Formula & Space group & System & Method & Remark & Result \\
\hline
corundum (Al$_{2}$O$_{3}$) & - & Fe in an interstitial position, charge +1, spin 3/2, about Ci symmetry, nucleus: Al with 6 O at 1.84 to 1.97 Å, 3.68 Å from the atom with the most spin, mean of 2 alike & HSE06 & the sign means little, as η is near 1 & ²⁷Al C$_{Q}$ -2.36 MHz; electric field gradient asymmetry parameter 0.96 \\
wurtzite AlN & P6$_{3}$mc, No. 186 & Al-site As, charge -3, spin 1/2, about C1 symmetry, nucleus: Al with 4 N at 1.87 to 1.95 Å and 1 As at 2.52 Å, 2.52 Å from the atom with the most spin & r2SCAN on HSE06 geometries & this charge is never the stable one & ²⁷Al C$_{Q}$ -4.29 MHz; Voronoi atomic spin population ρ 0.089 electrons \\